CuScSnS3 (P21/m) was studied in r²SCAN, where its mean Bader charge (Cu) equals 0.44 e, its mean Bader charge (Sc) equals 1.85 e, its mean Bader charge (Sn) equals 1.13 e and its mean Bader charge (S) equals -1.14 e.

S2TaV5 (Immm, #71) was studied in r²SCAN, where its mean Bader charge (Ta) equals -0.18 e, its mean Bader charge (V) equals 0.62 e and its mean Bader charge (S) equals -1.46 e.

Within r²SCAN, Zr2Zn3 (P4/mbm) is found to have a mean Bader charge (Zr) of 1.31 e and a mean Bader charge (Zn) of -0.87 e.

KNaPo (Pnma, #62) was studied in r²SCAN+rVV10, where its mean Bader charge (K) equals 0.77 e, its mean Bader charge (Na) equals 0.80 e and its mean Bader charge (Po) equals -1.57 e.

F6K4Mn (R-3c, #167) was studied in r²SCAN+U, where its mean Bader charge (K) equals 0.88 e, its mean Bader charge (Mn) equals 1.60 e and its mean Bader charge (F) equals -0.86 e.

BaMg (Imma, #74) was studied in r²SCAN, where its mean Bader charge (Ba) equals 0.86 e and its mean Bader charge (Mg) equals -0.86 e.

Within r²SCAN, CaCuGe2Zn (I-4m2, #119) is found to have a mean Bader charge (Ca) of 1.41 e, a mean Bader charge (Cu) of -0.12 e, a mean Bader charge (Zn) of 0.18 e and a mean Bader charge (Ge) of -0.73 e.

Ag2O7Ta2 (Fd-3m, #227) was studied in r²SCAN, where its mean Bader charge (Ag) equals 1.05 e, its mean Bader charge (Ta) equals 3.08 e and its mean Bader charge (O) equals -1.18 e.